DFT results

GGA-PBE predicts that Si3C5 (#215) has a formation enthalpy of 0.1 eV per atom.
r²SCAN gives ScYAlN3 (#156) a bulk modulus B0 of 143 GPa.
EAM (force field) predicts that Co3PtNi3 (R3m) (+2% uniaxial strain along [0001]) has an elastic strain energy of 3.266 meV per atom and a uniaxial normal stress (compression negative) of 4.532 GPa.
r2SCAN+D3(BJ)-ATM predicts that LiAg3O2 (#166) (remark: without LO-TO splitting) has an ω_max(Γ) of 830 cm-1.
rev-vdW-DF2 predicts that MoSTe (#160) (remark: without LO-TO splitting) has an ω_max(Γ) of 399 cm-1.
PBEsol+SOC gives ordered Sn0.375Ge0.375Si0.25 (#156) a DOS near EF (about ±0.2 eV) of 0.080 states/eV per atom.
GGA-PBE predicts that In2Ga3N2As3 (#44) (uniaxially strained by -1% along [100]) has a longest As bond length in the first coordination shell of 2.601 Å and an average lateral strain of 0.280 %.
Stillinger-Weber (force field) predicts that ordered CdTe0.75Se0.25 (#215) has a polycrystalline P-wave velocity of 3.566 km s⁻¹, a S-wave velocity of the polycrystalline material of 1.939 km s⁻¹ and an elastic-constant Debye temperature TD of 202.2 K.
GGA-PBEsol predicts that La2FeAlO6 (#123) (under 4 GPa pressure) has a lattice constant a of 3.754 Å, a cell length c of 7.562 Å, a calculated density of 7.113 g/cc, an average nearest-neighbor distance ⟨dNN⟩ of 2.029 Å, a minimum distance from Al to its nearest neighbors of 1.864 Å and a longest Al bond length in the first coordination shell of 1.877 Å.
PET-OMat-S (machine-learned potential) gives TiNb2N3 (C2/m) a softest optical mode frequency at q = 0 (negative if unstable) of -167.5 cm-1.
MACE-MPA-0 (machine-learned potential) gives MgCu2-type SrAl2 (#227) a polycrystalline P-wave velocity of 5.305 km s⁻¹, a S-wave velocity of the polycrystalline material of 3.248 km s⁻¹ and an elastic-constant Debye temperature TD of 372.2 K.
PET-MAD-S 1.6 (machine-learned potential) gives an ultrathin sheet of SnS2 (both in-plane lattice constants changed by +3%) (remark: without LO-TO splitting) an ω_max(Γ) of 348 cm-1.
GGA-PBE predicts that ordered Ge0.75Si0.25O2 (#5) (+0.8% (010) biaxial strain) has an ε(0) of 5.
rev-vdW-DF2 gives NbMoS3Se (P3m1) (+1.2% biaxial strain in the (10-10) plane) a V/N of 20 A^3/atom.
HSE06+D3(BJ) predicts that an ultrathin sheet of ordered In0.5Ga0.5Se has a computed smallest direct gap of 2.314 eV.
GGA-PBEsol predicts that Ba2LaTaO6 (#25) (under 2 GPa pressure) (remark: without LO-TO splitting) has an ω_max(Γ) of 794 cm-1.